{"compound": "C15H14Br2N2O3", "space_group": "P-1", "method": "r2SCAN+rVV10", "average Bader charge of C [e]": 0.20, "average Bader charge of H [e]": 0.18, "average Bader charge of O [e]": -1.21, "average Bader charge of N [e]": -0.85, "average Bader charge of Br [e]": -0.08}